Calculated properties

Calculations on o-triiron boride with SCAN+rVV10 (remark: doubtful: it includes the strain energy of another functional's geometry) yield a formation energy of -0.2 eV atom⁻¹.

With mBEEF, we obtain for HfCoSi (I4/mmm) (remark: doubtful: it includes the strain energy of another functional's geometry) a formation energy of -0.7 eV atom⁻¹.

With PET-OMat-S (machine-learned potential), we obtain for Ga$_{2}$IrPdSr (No. 129) a formation energy of -0.6 eV atom⁻¹.

Calculations on CuCoS2 (R-3m) with PBEsol yield a formation energy of -0.4 eV atom⁻¹.